1. orthorhombic NbPt2Al3 (space group Pmc21, orthorhombic), substitutional copper on the platinum site (11-fold site), substituted fraction x = 1/8: PBE DOS within ~0.4 eV of E_F 0.499 states/eV per atom